Computed values

Q: What does GGA-PBE give for hexagonal Sc2GaAlO6 (scandium gallium aluminum oxide) in P-6m2 ([0001] axis strained uniaxially by +1.6%)?
A: The harmonic average of the effective mass of holes over crystal directions is 1.216 m_0.

Task: estimate the GGA-PBE result for rhombohedral Ba2LaSbO6 in R-3 (biaxial ε∥ = -1%, (0001) plane).
Answer: harmonic average of the effective mass of holes over crystal directions 8.035 m_0, E_strained − E_unstrained 1.966 meV atom⁻¹ and mean in-plane stress (negative in compression) -1.909 GPa

Q: What does GGA-PBEsol give for tetragonal BaTiO3 in P4mm (on the lattice of PbTiO3) (remark: doubtful)?
A: The harmonic average of the effective mass of holes over crystal directions is 1.208 m_0.

Task: estimate the LAK result for rhombohedral SrZrO3 (strontium zirconium oxide) in R3m.
Answer: harmonic average of the effective mass of holes over crystal directions 1.398 m_0

Task: estimate the PBE+D3(BJ) result for hexagonal ordered W0.75Mo0.25S2 in P-6m2.
Answer: harmonic average of the effective mass of holes over crystal directions 0.668 m_0

Q: What does WC give for cubic ordered Mg0.75Zn0.25O in Pm-3m (applied [001]–[110] shear of +2.25%) (remark: doubtful)?
A: The harmonic average of the effective mass of holes over crystal directions is 0.946 m_0.

Q: What does GGA-PBEsol give for tetragonal PbSrTi2O6 (lead strontium titanium oxide) in P4/mmm (in the PbCaTi2O6 lattice)?
A: The harmonic average of the effective mass of holes over crystal directions is 0.477 m_0.

Q: What does GGA-PBEsol give for GeSi3O8 in P3?
A: The harmonic average of the effective mass of holes over crystal directions is 1.868 m_0.